With r2SCAN meta-GGA, we obtain for the YPdGe(110) surface [F-43m, No. 216] (4.5 Å thick film) (remark: doubtful: it includes the strain energy of another functional's geometry) a surface energy of 1.16 J/m2.
With GGA-PBEsol, we obtain for a neutral tin antisite on the magnesium site in a sheet of Mg2SnBr6 (27-atom supercell) an electron affinity of 3.66 eV.
With PBE+D3, we obtain for the Al2NP(11-20) surface [R3m, No. 160] (8.6 Å thick film) a theoretical smallest direct gap of 0.981 eV.
With PW91, we obtain for a (001)-oriented film of YNi (~11 Å thick, outermost Ni replaced by Si) a work function of 2.92 eV.
With GGA-PBE, we obtain for GaB2Al3N6 [P31m] a hole mass (harmonic mean over directions) of 0.689 m_e and an energy of mixing from GaAlN2 and BAlN2 in the P3m1 structure of -44.35 meV/atom.
Calculations on body-centered cubic molybdenum with MS2 yield a density of states within about 0.4 eV of the Fermi level of 0.625 states/eV per atom.
With GGA-PBEsol, we obtain for CoAg [P4/mmm, No. 123] a net magnetic moment of 0.86 μB/atom.
Calculations on TaNbRu2 [P2/m] with GGA-PBEsol yield a density of states within about 0.2 eV of the Fermi level of 0.549 states/eV per atom.
Calculations on the RuCoAl2(100) surface [P21, No. 4] (9.3 Å thick film) with DFT-LDA yield a surface energy of 3.14 J/m2.
Calculations on Au2AgSn [P-6m2, No. 187] with DFT-LDA yield a lattice constant a of 4.156 Å and a lattice constant c of 5.502 Å.
With GGA-PBEsol, we obtain for α-titanium [P63/mmc, No. 194] a lattice constant a of 2.900 Å, a lattice constant c of 4.585 Å, a density of 4.761 g/cm³, a mean distance to the nearest neighbour of 2.839 Å and a shortest distance between two atoms of 2.839 Å. Measurements on it find a = 2.95, c = 4.71 Å (hcp) and a density of 4.5 g/cm³ (wire).
With DFT-LDA, we obtain for the silicon carbide(10-10) surface [P63/mmc, No. 194] (9.9 Å thick film) a surface energy of 3.67 J/m2. As measured, SiC (hexagonal, P63mc) has a mean surface energy of 3 J/m².